{"formula": "amorphous SiO₂ surface with 4.1 OH groups per nm²", "case": "band of the Mo-Cl stretch of Cl bonded to Mo (one mode per cell) at the reacting site before the step O-H* + (O)2MoCl3* → (O)3MoCl2* + HCl (earlier: MoCl5 binds at O-H and loses Cl as HCl, then the grafted group loses Cl as HCl to another O-H), 1.5 nm² cell", "xc": "r2SCAN+rVV10", "remark": "one small patch, and a learned potential made the glass; noisy force constants", "longitudinal interatomic force constant (Cartesian IFC) of the bond [eV/Å²]": 15.7}